First-principles data

We ran GFN1-xTB (tight binding) on WSSe (space group P-6m2) (-2.4% biaxial strain in the (0001) plane) and found that its energy relative to the unstrained cell is 14.96 meV/atom and its mean in-plane stress, positive in tension is -5.826 GPa.

When Al₂PSb (space group P4̄m2, no. 115) (+2.4% [100] uniaxial strain) is calculated with PBE+D3, the energy relative to the unstrained cell is 4.126 meV/atom and the uniaxial stress, positive in tension is 2.225 GPa.

We ran LDA on KMgSb (space group P4/nmm) (-3% biaxial strain in the (110) plane) and found that its energy relative to the unstrained cell is 11.22 meV/atom and its mean in-plane stress, positive in tension is -2.104 GPa.

We ran LDA on WMo (space group Cmmm) (+1.5% biaxial strain in the (010) plane) (remark: doubtful) and found that its energy relative to the unstrained cell is 10.62 meV/atom.

We ran PET-OMat-S (machine-learned potential) on VTiSi₂ (space group Pmmm, no. 47) (+3.6% shear deformation between [100] and [010]) and found that its energy relative to the unstrained cell is 9.322 meV/atom and its shear stress is 6.073 GPa.

When Mo₂NbN₃ (space group P6̄m2, no. 187) (+1% isotropic strain within the (101̄0) plane) is calculated with PET-OMat-S (machine-learned potential), the energy relative to the unstrained cell is 4.532 meV/atom and the mean in-plane stress, positive in tension is 6.722 GPa.

When zinc-blende GaN (space group F-43m) (+0.75% biaxial strain in the (001) plane) is calculated with Tersoff (force field), the energy relative to the unstrained cell is 1.019 meV/atom and the mean in-plane stress, positive in tension is 1.906 GPa.

We ran MACE-MPA-0 (machine-learned potential) on Cd2Zn4S3Te3 (space group Cm) (+2% biaxial strain in the (001) plane) and found that its energy relative to the unstrained cell is 4.084 meV/atom and its mean in-plane stress, positive in tension is 1.217 GPa.

We ran PET-OMat-S (machine-learned potential) on RuMoWO₉ (space group P4mm, no. 99) (+1% isotropic strain within the (110) plane) and found that its energy relative to the unstrained cell is 1.629 meV/atom and its mean in-plane stress, positive in tension is 2.020 GPa.

We ran MACE-MPA-0 (machine-learned potential) on Al₂GaInO₆ (space group R3, no. 146) (ε = +4.5% along [11̄00], all other strain components zero) and found that its energy relative to the unstrained cell is 20.31 meV/atom and its uniaxial stress, positive in tension is 13.65 GPa.

We ran PET-MAD-S 1.6 (machine-learned potential) on VIrSi2 (space group Pmc21) (-3% biaxial strain in the (001) plane, other dimensions held) and found that its energy relative to the unstrained cell is 39.48 meV/atom and its mean in-plane stress, positive in tension is -16.80 GPa.

We ran LDA on sodium disilicate (Na₂Si₂O₅) (space group P4/mmm, no. 123) (+1% isotropic strain within the (100) plane) and found that its energy relative to the unstrained cell is -1.734 meV/atom and its mean in-plane stress, positive in tension is -2.805 GPa.

We ran PET-OMat-S (machine-learned potential) on ZrGeSi₂O₈ (space group P2/m, no. 10) (-1% isotropic strain within the (100) plane) and found that its energy relative to the unstrained cell is 2.320 meV/atom and its mean in-plane stress, positive in tension is -3.942 GPa.

We ran PBE on Ga₃PAs₂ (space group P6₃mc, no. 186) (+1.6% biaxial strain parallel to (101̄0), zero out-of-plane strain) and found that its energy relative to the unstrained cell is 5.893 meV/atom and its mean in-plane stress, positive in tension is 2.478 GPa.

We ran CHGNet 0.3.0 (machine-learned potential) on AlGaN₂ (space group Cm, no. 8) (-3.6% isotropic strain within the (100) plane) and found that its energy relative to the unstrained cell is 32.16 meV/atom and its mean in-plane stress, positive in tension is -13.06 GPa.

We ran PBEsol on InAlO3 (space group R3c) (+4.5% biaxial strain in the (11-20) plane, other dimensions held) and found that its energy relative to the unstrained cell is 46.84 meV/atom and its mean in-plane stress, positive in tension is 14.96 GPa.

When ZnCd₅SSe₅ (space group Pm, no. 6) (+1.2% [010] uniaxial strain) is calculated with PBE, the energy relative to the unstrained cell is 0.474 meV/atom and the uniaxial stress, positive in tension is 0.533 GPa.

When Hg₄CdTe₅ (space group I4̄m2, no. 119) (+1.5% biaxial strain parallel to (100), zero out-of-plane strain) is calculated with Stillinger-Weber (force field), the energy relative to the unstrained cell is 4.443 meV/atom and the mean in-plane stress, positive in tension is 1.381 GPa.

When PbGe₇ (space group P3m1, no. 156) (-1% [0001] uniaxial strain) is calculated with SevenNet-0 (machine-learned potential), the energy relative to the unstrained cell is 0.260 meV/atom and the uniaxial stress, positive in tension is -0.333 GPa.

We ran RPBE+D3 on Sn₂LaKO₆ (space group P4/mmm, no. 123) (+2.4% isotropic strain within the (001) plane) and found that its energy relative to the unstrained cell is 12.99 meV/atom and its mean in-plane stress, positive in tension is 6.019 GPa.

We ran PET-OMat-S+D3(BJ) (machine-learned potential) on BaSrHf2O6 (space group P4/mmm) (+2% biaxial strain in the (001) plane, other dimensions held) and found that its energy relative to the unstrained cell is 13.99 meV/atom and its mean in-plane stress, positive in tension is 7.423 GPa.

We ran PET-OMat-S (machine-learned potential) on MnSe (space group R-3m) (+0.75% biaxial strain in the (0001) plane) and found that its energy relative to the unstrained cell is 0.634 meV/atom and its mean in-plane stress, positive in tension is 0.692 GPa.

We ran rigid-ion Morse (force field) on ZrGeO4 (space group I41/a) (+2.25% uniaxial strain along [001], other dimensions held) and found that its energy relative to the unstrained cell is 5.703 meV/atom and its uniaxial stress, positive in tension is 7.248 GPa.

When ZnCd₅S₆ (space group P3m1, no. 156) (-0.5% isotropic strain within the (0001) plane) is calculated with PBEsol, the energy relative to the unstrained cell is 0.365 meV/atom and the mean in-plane stress, positive in tension is -0.493 GPa.